{"formula": "amorphous SiO₂ surface with an OH density of 4.1 nm⁻²", "case": "reaction O-H* + HfCl4 → O-HfCl3* + HCl at a full inhibitor layer of trimethoxy(phenyl)silane (bound by SiPh(OMe)3 + H* → SiC8H11O2* + CH4O; 2.1 per nm²), less one molecule per cell,, supercell area 1.45 nm², p_gas = 10 Pa", "xc": "transition-state theory on r2SCAN+rVV10", "remark": "not checked against measurements; one patch of a glass that a learned potential made; the reference layer relaxed to a lower form; the slab has a lower form; with estimated vibrations", "Arrhenius activation energy at 250 °C, relative to the adsorbed state [eV]": 0.59, "lg(A/s⁻¹) for the forward reaction of the adsorbed reactant, T = 250 °C": 13.1, "log10 of the rate constant from the adsorbed state in s⁻¹ at 250 °C": 7.5, "lg(k_rev/s⁻¹), T = 250 °C": 10.6, "E_a,des of the gaseous product at 250 °C (Arrhenius) [eV]": 0.37, "log10 of the pre-exponential of the product desorption step in s⁻¹ at 250 °C": 15.6}
{"formula": "β-Si₃N₄(0001) with 6.0 OH/nm² and 6.0 NH/nm²", "case": "reaction C4H12NSi* + H2O → C4H13NOSi + H* at a full inhibitor layer of bis(dimethylamino)dimethylsilane (bound by SiMe2(NMe2)2 + H* → SiC4H12N* + C2H7N; 2.0 per nm²), supercell area 1.50 nm², p_gas = 10 Pa", "xc": "transition-state theory on rev-vdW-DF2//r2SCAN+rVV10", "remark": "r2SCAN+rVV10 missed its lab check on layers' densities and losses; the slab has a lower form", "Arrhenius activation energy at 250 °C, relative to the adsorbed state [eV]": 1.36, "log10 of the rate constant from the adsorbed state in s⁻¹ at 250 °C": -1.3, "lg(k_rev/s⁻¹), T = 250 °C": -2.8, "E_a,des of the gaseous product at 250 °C (Arrhenius) [eV]": 0.84, "lg(k_des/s⁻¹) for gaseous product desorption, T = 250 °C": 9.9, "log10 of the reactive uptake coefficient at 250 °C": -15.7}
{"formula": "bare Cu(111)", "case": "reaction [CH3S]* + Ru(tmm)(CO)3 → [CH3S]Ru(tmm)(CO)2* + CO (Ru(tmm)(CO)3 = tricarbonyl(trimethylenemethane)ruthenium) at a full inhibitor layer of methanethiol (bound by MeSH → CH3S* + ½ H2; 6.1 per nm²), 1.48 nm² cell, gas at 10 Pa", "xc": "transition-state theory on rev-vdW-DF2//r2SCAN+rVV10", "remark": "not checked against measurements; an unconfirmed saddle; with estimated vibrations", "Arrhenius activation energy at 250 °C, relative to the adsorbed state [eV]": 1.97, "log10 of the rate constant from the adsorbed state in s⁻¹ at 250 °C": -5.9, "lg(k_rev/s⁻¹), T = 250 °C": 7.1, "log10 of the reactive uptake coefficient at 250 °C": -20.0}
{"formula": "bare (110) face of tungsten", "case": "reaction Hf(OtBu)4 → C16H35HfO4* + H* (by C-H scission; Hf(OtBu)4 = tetrakis(tert-butoxo)hafnium) at a full inhibitor layer of acetylacetone (enol) (bound by Hacac → C5H7O2* + ½ H2; 2.7 per nm²), supercell area 1.48 nm², p_gas = 10 Pa", "xc": "transition-state theory on r2SCAN+rVV10", "remark": "not checked against measurements; with estimated vibrations", "Arrhenius activation energy at 250 °C, relative to the adsorbed state [eV]": 2.48, "lg(A/s⁻¹) for the forward reaction of the adsorbed reactant, T = 250 °C": 9.7, "log10 of the rate constant from the adsorbed state in s⁻¹ at 250 °C": -14.1, "lg(k_rev/s⁻¹), T = 250 °C": 11.4, "log10 of the reactive uptake coefficient at 250 °C": -27.6}
{"formula": "w-CoO(0001) with a bridging OH density of 5.7 × 10¹⁴ cm⁻² (Co native oxide model)", "case": "reaction [C6H6N]* + Hf(NMe2)4 → NMe2* + [C6H6N]Hf(NMe2)3 (Hf(NMe2)4 = tetrakis(dimethylamido)hafnium) at a full inhibitor layer of aniline (bound by aniline + OH* → C6H6N* + H2O; 3.6 per nm²), less one molecule per cell,, supercell area 1.40 nm², p_gas = 10 Pa", "xc": "transition-state theory on rev-vdW-DF2//r2SCAN+rVV10", "remark": "not checked against measurements; a higher saddle may lie on the way; from a constrained structure, not a true saddle; the products lie above the transition state; the top may be a constrained point on the way into the layer; this method nearly closes the oxide's gap; with estimated vibrations", "Arrhenius activation energy at 250 °C, relative to the adsorbed state [eV]": 0.62, "log10 of the rate constant from the adsorbed state in s⁻¹ at 250 °C": 6.1, "log10 of the reactive uptake coefficient at 250 °C": -6.0}
{"formula": "aminated m-HfO₂(001) with 3.8 bridging NH₂/nm² and 3.8 bridging OH/nm²", "case": "reaction NH2* + BuSH → SBu* + NH3 (BuSH = butanethiol), supercell area 1.06 nm², p_gas = 10 Pa", "xc": "transition-state theory on rev-vdW-DF2//r2SCAN+rVV10", "remark": "this method missed its lab check on sticking probabilities; the slab has a lower form", "Arrhenius activation energy at 250 °C, relative to the adsorbed state [eV]": 0.39, "log10 of the rate constant from the adsorbed state in s⁻¹ at 250 °C": 8.8, "lg(k_rev/s⁻¹), T = 250 °C": 11.4, "log10 of the reactive uptake coefficient at 250 °C": -3.4}
{"formula": "amorphous TiO₂ surface with an OH density of 4.1 nm⁻²", "case": "reaction C5H7O2* + H2 → Hacac + H* at a full inhibitor layer of acetylacetone (enol) (bound by Hacac + OH* → C5H7O2* + H2O; 2.0 per nm²), supercell area 1.46 nm², p_gas = 10 Pa", "xc": "transition-state theory on optB88-vdW//r2SCAN+rVV10", "remark": "r2SCAN+rVV10 missed its lab check on layers' densities and losses; one patch of a glass that a learned potential made", "Arrhenius activation energy at 250 °C, relative to the adsorbed state [eV]": 1.62, "log10 of the rate constant from the adsorbed state in s⁻¹ at 250 °C": -4.3, "E_a,des of the gaseous product at 250 °C (Arrhenius) [eV]": 0.81, "lg(k_des/s⁻¹) for gaseous product desorption, T = 250 °C": 10.3, "log10 of the reactive uptake coefficient at 250 °C": -20.1}
{"formula": "bare (0001) face of ruthenium", "case": "reaction RuCpEt(CO)2 → C9H9O2Ru* + H* (by C-H scission; RuCpEt(CO)2 = dicarbonyl(cyclopentadienyl)(ethyl)ruthenium) at a full inhibitor layer of butanethiol (bound by BuSH → C4H9S* + ½ H2; 5.7 per nm²), supercell area 1.57 nm², p_gas = 10 Pa", "xc": "transition-state theory on r2SCAN+rVV10", "remark": "not checked against measurements; from a constrained structure, not a true saddle; the inhibitors move aside, over an unknown barrier; with estimated vibrations", "Arrhenius activation energy at 250 °C, relative to the adsorbed state [eV]": 4.92, "lg(A/s⁻¹) for the forward reaction of the adsorbed reactant, T = 250 °C": 11.0, "log10 of the rate constant from the adsorbed state in s⁻¹ at 250 °C": -36.4, "log10 of the reactive uptake coefficient at 250 °C": -51.4}
{"formula": "amorphous Al2O3 with 7.2 OH per nm²", "case": "reaction O-H* + MoOCl4 → O-MoOCl3* + HCl at a full inhibitor layer of acetylacetone (enol) (bound by Hacac + OH* → C5H7O2* + H2O; 3.6 per nm²), less one molecule per cell,, 1.11 nm² cell, gas at 10 Pa", "xc": "transition-state theory on optB88-vdW//r2SCAN+rVV10", "remark": "not checked against measurements; from a constrained structure, not a true saddle; one patch of a glass that a learned potential made; the slab has a lower form; with estimated vibrations", "Arrhenius activation energy at 400 °C, relative to the adsorbed state [eV]": 0.21, "log10 of the rate constant from the adsorbed state in s⁻¹ at 400 °C": 10.7, "lg(k_rev/s⁻¹), T = 400 °C": 8.8, "log10 of the reactive uptake coefficient at 400 °C": -0.3}
{"formula": "bare TiN(100) surface", "case": "reaction [C4H9S]* + Zr(NMe2)4 → NMe2* + [C4H9S]Zr(NMe2)3 (Zr(NMe2)4 = tetrakis(dimethylamido)zirconium) at a full inhibitor layer of butanethiol (bound by BuSH → C4H9S* + ½ H2; 5.6 per nm²), less one molecule per cell,, supercell area 1.78 nm², p_gas = 10 Pa", "xc": "transition-state theory on r2SCAN+rVV10", "remark": "not checked against measurements; a higher saddle may lie on the way; from a constrained structure, not a true saddle; its electronic state is in doubt; the reference layer relaxed to a lower form; with estimated vibrations", "Arrhenius activation energy at 250 °C, relative to the adsorbed state [eV]": 2.99, "lg(A/s⁻¹) for the forward reaction of the adsorbed reactant, T = 250 °C": 7.4, "log10 of the rate constant from the adsorbed state in s⁻¹ at 250 °C": -21.4}
{"formula": "bare (110) face of molybdenum", "case": "reaction Mo(MeCp)(CO)2(NO) → O* + C8H7MoNO2* (Mo(MeCp)(CO)2(NO) = dicarbonyl(methylcyclopentadienyl)(nitrosyl)molybdenum) at a full inhibitor layer of (dimethylamino)trimethylsilane (bound by SiMe3(NMe2) → SiC5H14N* + ½ H2; 2.0 per nm²), supercell area 1.54 nm², p_gas = 10 Pa", "xc": "transition-state theory on r2SCAN+rVV10", "remark": "not checked against measurements; from a constrained structure, not a true saddle; the inhibitors move aside, over an unknown barrier; the rate leaves out the wait in a deeper state, so may be far too fast; the top may be a constrained point on the way into the layer; with estimated vibrations", "Arrhenius activation energy at 250 °C, relative to the adsorbed state [eV]": 0.32, "lg(A/s⁻¹) for the forward reaction of the adsorbed reactant, T = 250 °C": 12.1, "log10 of the rate constant from the adsorbed state in s⁻¹ at 250 °C": 9.0, "lg(k_rev/s⁻¹), T = 250 °C": -53.0, "log10 of the reactive uptake coefficient at 250 °C": -4.9}
{"formula": "hydroxylated m-ZrO₂(1̄11) with 4.5 bridging OH/nm²", "case": "reaction [C4H12NSi]* + Ru(EtCp)2 → EtCp* + [C4H12NSi]Ru(EtCp)* (Ru(EtCp)2 = bis(ethylcyclopentadienyl)ruthenium) at a full inhibitor layer of bis(dimethylamino)dimethylsilane (bound by SiMe2(NMe2)2 + H* → SiC4H12N* + C2H7N; 2.3 per nm²), supercell area 1.33 nm², p_gas = 10 Pa", "xc": "transition-state theory on ωB97M-V//r2SCAN+rVV10", "remark": "not checked against measurements; from a constrained structure, not a true saddle; the reference layer relaxed to a lower form; with estimated vibrations", "Arrhenius activation energy at 250 °C, relative to the adsorbed state [eV]": 5.73, "log10 of the rate constant from the adsorbed state in s⁻¹ at 250 °C": -42.7, "log10 of the reactive uptake coefficient at 250 °C": -55.7}